Simulation summary

Ba4GaO in Pmn21 by optB88-vdW (remark: doubtful: it includes the strain energy of another functional's geometry) -> ΔH_f -1.10 eV per atom
Ba3IrO6 in C2/m, monoclinic by r²SCAN (remark: not the ground state) -> ΔH_f -2.22 eV per atom